DFT results

BrClCsO8Rb in R3m by MACE-MPA-0+D3(BJ) (machine-learned potential) -> shear modulus (Hill average) 3.86 GPa, Young's modulus (Hill average) 10.69 GPa, elastic constant C11 20.00 GPa, elastic constant C12 10.13 GPa, elastic constant C13 15.13 GPa, elastic constant C33 21.19 GPa